DFT results

HSE06 hybrid DFT predicts that Ga substituting for Si in LiSr2SiO4F (P21/m) (1 in 4) has a computed widest gap near the Fermi level of 4.604 eV, a computed gap between filled and empty levels of 1.503 eV, a net spin moment of the cell of 1 μB and a largest spin moment on one atom of 0.481 μB.